GGA-PBEsol gives PdNiSi [F-43m] a formation energy of -0.21 eV/atom.